DFT results

Within DFT-r2SCAN, NiAl9 [P4/mmm] is found to have a magnetization M of 0.00 μ_B/atom.

Within HSE06+D3, Ag2BeGeTe4 [I-4] is found to have a mean atomic volume of 27.1 Å^3/atom.

the (0001) LiAlP2S6 surface [P-31c] was studied in r2SCAN+rVV10, where its surface energy γ equals 0.11 J m⁻².

Within r2SCAN+rVV10, LaAcO2Te [P3m1] is found to have a D_calc of 7.40 g cm⁻³, an energy above the convex hull of competing phases of 129 meV atom⁻¹ and a cohesive energy of 6.46 eV/atom.